Relaxed structures from a DFT study of the etch step (*O)3SiF + HF(g) + H2O(g) → (*O)2SiF2 + *OH + H2O(g) (HF breaking the Si-O back bond, with H2O as the proton's relay; biaxially strained by +2%) on α-cristobalite SiO2(101) with 4.9 single silanols per nm²

They can include metastable forms, forms that only their symmetry keeps from distorting, and reference structures, such as a clean host or a free molecule. Many lattices were held, and may come from another functional. Learned potentials proposed many of the starting structures, and made any amorphous part.

A slab (2 F, 16 H, 63 O and 32 Si atoms), relaxed in r2SCAN+rVV10 with the first 40 atoms held:
113
Lattice="13.1138 0 0 -2.0934 12.9457 0 0 0 25" pbc="T T F"
H 7.222 2.87 6
H 3.42 6.106 6
H -0.382 9.343 6
H 8.93 12.579 6
H 1.764 0.187 6.474
H 11.076 3.424 6.474
H 7.275 6.66 6.474
H 3.473 9.897 6.474
O 5.978 1.124 7.332
O 2.176 4.361 7.332
O 11.488 7.597 7.332
O 7.686 10.833 7.332
Si 6.721 2.593 7.355
Si 2.919 5.829 7.355
Si -0.883 9.066 7.355
Si 8.429 12.302 7.355
Si 2.299 0.3 7.843
O 9.452 0.528 7.774
Si 11.611 3.537 7.843
O 5.65 3.765 7.774
Si 7.809 6.773 7.843
O 1.848 7.001 7.774
Si 4.007 10.01 7.843
O 11.16 10.237 7.774
O 0 2.872 7.898
O 9.312 6.109 7.898
O 5.51 9.345 7.898
O 1.708 12.581 7.898
Si 5.336 0.017 8.345
O 2.431 1.876 8.29
Si 1.535 3.254 8.345
O 11.743 5.113 8.29
Si 10.847 6.49 8.345
O 7.941 8.349 8.29
Si 7.045 9.726 8.345
O 4.139 11.586 8.29
O 7.962 2.629 8.414
O 4.16 5.865 8.414
O 0.358 9.102 8.414
O 9.67 12.338 8.414
Si 9.286 1.768 8.815
O 10.596 2.724 8.818
Si 5.487 5.007 8.814
O 6.793 5.968 8.812
Si 1.681 8.242 8.815
O 2.992 9.203 8.815
Si 10.995 11.477 8.815
O -0.808 12.436 8.815
O 5.368 0.614 9.849
O 1.553 3.893 9.823
O 10.872 7.144 9.816
O 7.099 10.328 9.831
O 9.1 1.182 10.321
O 5.334 4.436 10.314
O 1.495 7.68 10.316
O 10.811 10.923 10.318
H 5.58 12.179 10.841
Si 4.677 0.529 11.311
O -0.013 2.375 11.281
Si 0.878 3.727 11.276
O 9.23 5.724 11.281
Si 10.19 7.026 11.271
Si 6.411 10.19 11.29
O 5.545 8.828 11.383
O 1.763 12.09 11.414
O 3.694 1.797 11.536
O 5.433 11.473 11.482
O -0.053 5.009 11.59
O 9.316 8.34 11.588
Si 9.556 1.629 11.82
Si 5.752 4.747 11.848
Si 1.927 7.969 11.849
Si 11.248 11.251 11.843
O 9.65 3.232 11.924
O 5.769 6.328 12.14
O 3.409 7.406 12.126
O -0.378 10.703 12.118
O -1.847 12.841 12.111
O 11 1.022 12.181
O 7.237 4.194 12.169
O 1.955 9.553 12.157
Si 8.803 4.554 12.32
O 5.842 0.643 12.419
Si 12.582 1.282 12.368
O 2.055 3.674 12.386
O 11.375 6.916 12.369
Si 4.969 7.707 12.409
O 7.593 10.192 12.392
Si 1.187 10.948 12.415
Si 3.448 2.911 12.699
Si -0.363 6.136 12.714
Si 8.978 9.436 12.738
O 8.463 1.037 12.848
O 4.685 3.952 12.77
O 0.863 7.191 12.795
O 10.195 10.504 12.817
Si 7.039 0.671 13.471
O 9.124 5.013 13.843
O -0.244 1.841 13.868
O 5.124 8.2 13.942
O 1.404 11.44 13.947
O 3.196 2.222 14.149
H 10.05 5.004 14.118
O -0.686 5.44 14.15
H 0.651 1.723 14.209
O 8.696 8.723 14.168
H 6.007 8.403 14.269
F 5.022 12.267 14.273
H -0.134 4.707 14.439
F 6.655 1.769 14.543
H 9.295 8.036 14.473
H 2.077 10.991 14.465
H 3.959 1.905 14.641

A slab (2 F, 16 H, 63 O and 32 Si atoms), relaxed in r2SCAN+rVV10 with the first 40 atoms held:
113
Lattice="13.1138 0 0 -2.0934 12.9457 0 0 0 25" pbc="T T F"
H 7.222 2.87 6
H 3.42 6.106 6
H -0.382 9.343 6
H 8.93 12.579 6
H 1.764 0.187 6.474
H 11.076 3.424 6.474
H 7.275 6.66 6.474
H 3.473 9.897 6.474
O 5.978 1.124 7.332
O 2.176 4.361 7.332
O 11.488 7.597 7.332
O 7.686 10.833 7.332
Si 6.721 2.593 7.355
Si 2.919 5.829 7.355
Si -0.883 9.066 7.355
Si 8.429 12.302 7.355
Si 2.299 0.3 7.843
O 9.452 0.528 7.774
Si 11.611 3.537 7.843
O 5.65 3.765 7.774
Si 7.809 6.773 7.843
O 1.848 7.001 7.774
Si 4.007 10.01 7.843
O 11.16 10.237 7.774
O 0 2.872 7.898
O 9.312 6.109 7.898
O 5.51 9.345 7.898
O 1.708 12.581 7.898
Si 5.336 0.017 8.345
O 2.431 1.876 8.29
Si 1.535 3.254 8.345
O 11.743 5.113 8.29
Si 10.847 6.49 8.345
O 7.941 8.349 8.29
Si 7.045 9.726 8.345
O 4.139 11.586 8.29
O 7.962 2.629 8.414
O 4.16 5.865 8.414
O 0.358 9.102 8.414
O 9.67 12.338 8.414
Si 9.289 1.769 8.816
O 10.596 2.73 8.814
Si 5.486 5.006 8.819
O 6.796 5.962 8.816
Si 1.681 8.243 8.814
O 2.994 9.199 8.82
Si 10.993 11.478 8.813
O -0.807 12.434 8.819
O 5.356 0.618 9.843
O 1.57 3.885 9.824
O 10.899 7.126 9.822
O 7.042 10.337 9.837
O 9.141 1.214 10.327
O 5.316 4.449 10.328
O 1.476 7.691 10.318
O 10.79 10.915 10.312
O 9.342 5.579 11.249
Si 4.723 0.413 11.308
O 0.114 2.233 11.253
Si 0.932 3.63 11.279
Si 10.256 6.916 11.281
O 5.822 8.461 11.25
Si 6.448 9.965 11.291
O 1.893 11.923 11.386
O 3.643 1.586 11.596
O -0.056 4.853 11.641
O 9.334 8.181 11.645
O 5.282 11.036 11.654
Si 9.627 1.545 11.832
Si 1.97 7.883 11.844
Si 11.28 11.155 11.833
Si 5.777 4.59 11.874
O 3.482 7.345 11.994
O -0.338 10.572 12.013
O 11.082 0.928 12.143
O 9.731 3.135 12.089
O 7.296 4.068 12.078
O -1.777 12.726 12.195
Si 8.844 4.465 12.319
O 1.974 9.437 12.291
O 5.895 0.566 12.408
Si 12.659 1.187 12.364
O 2.133 3.615 12.366
O 5.746 6.114 12.385
O 11.455 6.829 12.366
Si 5.039 7.561 12.357
O 7.654 10.074 12.368
Si 1.208 10.854 12.389
H 4.849 10.866 12.5
Si 3.454 2.749 12.714
Si -0.308 6.019 12.736
O 8.549 0.882 12.836
O 4.774 3.679 12.76
O 0.959 7.029 12.783
Si 9.026 9.316 12.758
O 10.256 10.372 12.811
Si 7.107 0.589 13.441
O -0.183 1.81 13.845
O 9.057 5.046 13.826
O 5.111 8.305 13.8
O 1.387 11.509 13.871
H 0.726 1.742 14.168
O 3.108 2.11 14.171
H 9.95 4.965 14.185
O -0.625 5.367 14.193
H 5.977 8.418 14.207
O 8.755 8.645 14.212
F 5.046 12.154 14.212
H -0.167 4.555 14.43
H 9.163 7.795 14.403
H 3.727 1.478 14.549
F 6.77 1.676 14.534
H 1.237 10.945 14.633

A slab (2 F, 16 H, 63 O and 32 Si atoms), relaxed in r2SCAN+rVV10 with the first 40 atoms held:
113
Lattice="13.1138 0 0 -2.0934 12.9457 0 0 0 25" pbc="T T F"
H 7.222 2.87 6
H 3.42 6.106 6
H -0.382 9.343 6
H 8.93 12.579 6
H 1.764 0.187 6.474
H 11.076 3.424 6.474
H 7.275 6.66 6.474
H 3.473 9.897 6.474
O 5.978 1.124 7.332
O 2.176 4.361 7.332
O 11.488 7.597 7.332
O 7.686 10.833 7.332
Si 6.721 2.593 7.355
Si 2.919 5.829 7.355
Si -0.883 9.066 7.355
Si 8.429 12.302 7.355
Si 2.299 0.3 7.843
O 9.452 0.528 7.774
Si 11.611 3.537 7.843
O 5.65 3.765 7.774
Si 7.809 6.773 7.843
O 1.848 7.001 7.774
Si 4.007 10.01 7.843
O 11.16 10.237 7.774
O 0 2.872 7.898
O 9.312 6.109 7.898
O 5.51 9.345 7.898
O 1.708 12.581 7.898
Si 5.336 0.017 8.345
O 2.431 1.876 8.29
Si 1.535 3.254 8.345
O 11.743 5.113 8.29
Si 10.847 6.49 8.345
O 7.941 8.349 8.29
Si 7.045 9.726 8.345
O 4.139 11.586 8.29
O 7.962 2.629 8.414
O 4.16 5.865 8.414
O 0.358 9.102 8.414
O 9.67 12.338 8.414
Si 9.287 1.768 8.817
O 10.596 2.724 8.818
Si 5.485 5.007 8.813
O 6.793 5.966 8.814
Si 1.681 8.242 8.817
O 2.992 9.203 8.816
Si 10.993 11.478 8.812
O -0.807 12.434 8.816
O 1.569 3.896 9.819
O 10.86 7.141 9.818
O 7.114 10.314 9.835
O 5.377 0.606 9.852
O 9.104 1.186 10.325
O 5.312 4.439 10.312
O 1.492 7.697 10.324
O 10.795 10.926 10.313
H 5.635 12.17 10.835
Si 4.708 0.502 11.322
O 0.02 2.344 11.251
Si 0.895 3.706 11.27
O 9.258 5.698 11.303
Si 10.204 7.012 11.287
Si 6.433 10.171 11.294
O 5.522 8.835 11.385
O 1.81 12.053 11.423
O 5.473 11.471 11.48
O 3.714 1.758 11.559
O -0.047 4.974 11.593
O 9.316 8.316 11.616
Si 9.574 1.612 11.827
Si 5.75 4.724 11.845
Si 11.251 11.235 11.832
Si 1.925 7.955 11.862
O 9.657 3.212 11.966
O 7.236 4.159 12.121
O 3.417 7.4 12.116
O -0.376 10.654 12.068
O -1.815 12.823 12.122
O 11.027 1.005 12.16
O 5.77 6.305 12.161
O 1.944 9.529 12.227
Si 8.794 4.534 12.331
O 5.876 0.612 12.427
Si 12.608 1.267 12.351
O 2.07 3.649 12.381
O 11.407 6.9 12.361
Si 4.981 7.689 12.399
O 7.6 10.139 12.407
Si 1.175 10.938 12.409
Si 3.457 2.884 12.708
Si -0.352 6.099 12.721
O 4.694 3.924 12.775
O 0.882 7.148 12.802
Si 9.007 9.416 12.774
O 10.206 10.503 12.818
O 8.499 0.986 12.854
Si 7.082 0.582 13.47
O -0.219 1.855 13.842
O 9.013 4.993 13.867
O 5.297 8.115 13.936
O 1.385 11.536 13.907
H 0.684 1.761 14.173
O 3.185 2.206 14.159
H 9.91 5.187 14.165
O -0.661 5.398 14.154
O 8.934 8.755 14.246
H 5.03 8.989 14.235
F 5.082 12.142 14.212
H -0.228 4.563 14.359
H 8.159 8.227 14.46
F 6.707 1.624 14.598
H 3.923 1.792 14.616
H 1.072 11.015 14.65

A slab (2 F, 16 H, 63 O and 32 Si atoms), relaxed in r2SCAN+rVV10 with the first 40 atoms held:
113
Lattice="13.1138 0 0 -2.0934 12.9457 0 0 0 25" pbc="T T F"
H 7.222 2.87 6
H 3.42 6.106 6
H -0.382 9.343 6
H 8.93 12.579 6
H 1.764 0.188 6.474
H 11.076 3.424 6.474
H 7.275 6.66 6.474
H 3.473 9.897 6.474
O 5.978 1.124 7.332
O 2.176 4.361 7.332
O 11.488 7.597 7.332
O 7.686 10.833 7.332
Si 6.721 2.593 7.355
Si 2.919 5.829 7.355
Si -0.883 9.066 7.355
Si 8.429 12.302 7.355
Si 2.299 0.3 7.843
O 9.452 0.528 7.774
Si 11.611 3.537 7.843
O 5.65 3.765 7.774
Si 7.809 6.773 7.843
O 1.848 7.001 7.774
Si 4.007 10.01 7.843
O 11.16 10.238 7.774
O 0 2.872 7.898
O 9.312 6.109 7.898
O 5.51 9.345 7.898
O 1.708 12.581 7.898
Si 5.336 0.017 8.345
O 2.431 1.876 8.29
Si 1.535 3.254 8.345
O 11.743 5.113 8.29
Si 10.847 6.49 8.345
O 7.941 8.349 8.29
Si 7.045 9.726 8.345
O 4.139 11.586 8.29
O 7.962 2.629 8.414
O 4.16 5.865 8.414
O 0.358 9.102 8.414
O 9.67 12.338 8.414
Si 9.288 1.77 8.813
O 10.596 2.731 8.816
Si 5.481 5.005 8.816
O 6.797 5.955 8.819
Si 1.684 8.245 8.814
O 2.995 9.201 8.819
Si 10.993 11.479 8.814
O -0.806 12.433 8.82
O 5.39 0.629 9.836
O 1.57 3.888 9.823
O 10.896 7.082 9.842
O 7.043 10.333 9.841
O 9.128 1.218 10.321
O 5.264 4.438 10.315
O 1.496 7.711 10.325
O 10.799 10.922 10.317
Si 4.752 0.402 11.292
O 0.138 2.228 11.258
Si 0.952 3.628 11.289
Si 10.31 6.882 11.331
O 5.909 8.407 11.256
Si 6.489 9.93 11.303
O 1.943 11.901 11.342
O 9.385 5.551 11.357
O 3.647 1.549 11.574
O -0.033 4.845 11.669
O 9.399 8.159 11.688
O 5.3 10.964 11.705
Si 9.631 1.5 11.828
Si 2.019 7.898 11.844
Si -1.8 11.16 11.83
Si 5.758 4.536 11.85
O 7.276 3.98 11.965
O 3.535 7.364 11.968
O -0.299 10.579 11.987
O 11.099 0.893 12.085
O 9.697 3.079 12.166
O -1.746 12.729 12.205
Si 8.794 4.41 12.333
O 2.018 9.448 12.312
O 5.909 0.561 12.407
Si 12.663 1.18 12.354
O 2.167 3.599 12.356
O 5.76 6.053 12.391
O 11.522 6.8 12.397
Si 5.093 7.522 12.352
O 7.709 10.058 12.361
Si 1.244 10.862 12.364
H 4.87 10.759 12.545
Si 3.458 2.695 12.709
O 8.583 0.761 12.812
O 4.781 3.625 12.763
Si -0.221 6.014 12.779
O 1.024 7.045 12.788
Si 9.079 9.312 12.775
O 10.311 10.367 12.82
Si 7.129 0.579 13.432
O -0.268 1.808 13.844
O 8.907 5.016 13.841
O 5.178 8.262 13.797
O 1.407 11.572 13.829
O 3.115 2.003 14.142
H 0.637 1.889 14.171
H 6.049 8.362 14.199
O 8.786 8.674 14.241
H 3.464 1.119 14.303
O -0.304 5.406 14.275
F 4.999 12.193 14.279
H 12.331 4.58 14.392
F 6.882 1.755 14.459
H 8.492 4.516 14.549
H 9.332 7.936 14.525
H 1.275 11.027 14.608

A slab (2 F, 16 H, 63 O and 32 Si atoms), relaxed in r2SCAN+rVV10 with the first 40 atoms held:
113
Lattice="13.1138 0 0 -2.0934 12.9457 0 0 0 25" pbc="T T F"
H 7.222 2.87 6
H 3.42 6.106 6
H -0.382 9.343 6
H 8.93 12.579 6
H 1.764 0.187 6.474
H 11.076 3.424 6.474
H 7.275 6.66 6.474
H 3.473 9.897 6.474
O 5.978 1.124 7.332
O 2.176 4.361 7.332
O 11.488 7.597 7.332
O 7.686 10.833 7.332
Si 6.721 2.593 7.355
Si 2.919 5.829 7.355
Si -0.883 9.066 7.355
Si 8.429 12.302 7.355
Si 2.299 0.3 7.843
O 9.452 0.528 7.774
Si 11.611 3.537 7.843
O 5.65 3.765 7.774
Si 7.809 6.773 7.843
O 1.848 7.001 7.774
Si 4.007 10.01 7.843
O 11.16 10.237 7.774
O 0 2.872 7.898
O 9.312 6.109 7.898
O 5.51 9.345 7.898
O 1.708 12.581 7.898
Si 5.336 0.017 8.345
O 2.431 1.876 8.29
Si 1.535 3.254 8.345
O 11.743 5.113 8.29
Si 10.847 6.49 8.345
O 7.941 8.349 8.29
Si 7.045 9.726 8.345
O 4.139 11.586 8.29
O 7.962 2.629 8.414
O 4.16 5.865 8.414
O 0.358 9.102 8.414
O 9.67 12.338 8.414
Si 9.29 1.769 8.81
O 10.597 2.73 8.808
Si 5.484 5.004 8.816
O 6.791 5.967 8.815
Si 1.681 8.237 8.818
O 2.99 9.202 8.82
Si 10.988 11.48 8.812
O -0.807 12.429 8.818
O 1.599 3.932 9.802
O 10.918 7.135 9.816
O 5.35 0.577 9.866
O 7.042 10.325 9.851
O 9.166 1.202 10.317
O 5.323 4.411 10.311
O 1.504 7.641 10.31
O 10.723 10.954 10.313
O 0.192 2.288 11.229
Si 4.672 0.361 11.316
Si 0.983 3.696 11.267
O 9.227 5.759 11.269
Si 10.249 7.006 11.271
O 5.556 8.744 11.347
Si 6.442 10.097 11.331
O 1.68 11.959 11.301
O -0.027 4.897 11.635
O 9.436 8.351 11.595
O 3.783 1.66 11.665
O 5.546 11.387 11.741
Si 9.694 1.681 11.766
O 9.801 3.294 11.825
Si 5.801 4.673 11.837
Si 11.218 11.22 11.826
Si 1.927 7.901 11.851
O -0.452 10.539 11.989
O 11.141 1.067 12.136
O 7.305 4.144 12.089
O 3.423 7.373 12.133
O 5.784 6.25 12.158
O 1.887 9.474 12.172
O -1.748 12.791 12.157
Si 12.724 1.266 12.347
O 2.193 3.685 12.34
Si 8.859 4.535 12.266
Si 1.082 10.856 12.342
O 11.415 6.83 12.378
Si 4.989 7.636 12.401
O 7.617 10.041 12.43
O 5.813 0.212 12.476
Si 3.519 2.848 12.737
Si -0.334 6.04 12.739
O 8.584 1.132 12.807
O 4.792 3.841 12.798
O 0.898 7.083 12.8
Si 9.043 9.383 12.774
O 10.172 10.538 12.852
Si 4.694 11.974 12.957
F 3.784 10.791 13.51
H 8.834 1.018 13.727
O -0.105 1.88 13.83
O 9.147 4.939 13.813
O 5.197 8.139 13.926
O 1.148 11.434 13.862
H 0.806 1.815 14.149
H 10.074 4.981 14.082
O 3.142 2.214 14.191
O -0.67 5.362 14.181
O 8.82 8.641 14.2
H 6.096 8.167 14.271
F 5.484 12.331 14.277
H -0.193 4.563 14.427
H 1.922 11.148 14.356
H 3.652 1.46 14.5
H 9.506 8.057 14.533
